acac adsorbed on Ru(10-11), acac: acetylacetonate
functional: rev-vdW-DF2
minimum adsorbate–surface C–Ru distance: 2.11 Å
minimum adsorbate–surface H–Ru distance: 1.91 Å
minimum adsorbate–surface O–Ru distance: 2.10 Å
intramolecular C–H bond length of the adsorbed species: 1.17 Å
longest C–C bond in the adsorbed species: 1.51 Å
intramolecular C–O bond length of the adsorbed species: 1.38 Å